First-principles data

We ran r2SCAN on Ag3K2RbC6 (space group C2/m) and found that its bulk modulus B0 is 31 GPa. When a neutral Cu antisite on the S site in Cu3TeS3F (space group R3m) (32-atom host supercell, chemical potentials taken from the elemental phases) is calculated with PBEsol, the E_form is 1.66 eV. We ran r2SCAN on a neutral Mn antisite on the Ir site in IrMnBaAs2 (space group I-4m2) (25-atom host supercell, chemical potentials taken from the elemental phases) (remark: not the ground state) and found that its E_form is -0.31 eV. We ran HSE12s on a neutral vacancy on the Ba sublattice in BaO8Cl2 (space group Fddd) (44 atoms/cell) (remark: doubtful: a hybrid seldom loses a moment, so this one has probably kept a false state from its start) and found that its computed largest gap near EF is 7.936 eV, its computed occupied-unoccupied gap is 0.000 eV, its cell spin magnetic moment is 0.000 μ_B and its maximum spin magnetic moment on a single atom is 0.185 μ_B.